First-principles data

Compound  Theory  Remark  Migration barrier of the pair of substitutional Ti and a vacancy on Ru sites (along [1-210]) [eV]  Migration barrier of the pair of substitutional Ti and a vacancy on Ru sites (along [10-1-2]) [eV]
grain-boundary diffusion of Ti along the (101̄1)[12̄10] symmetric tilt boundary of hcp Ru  DFT-r2SCAN  this method missed its lab check  1.81  2.50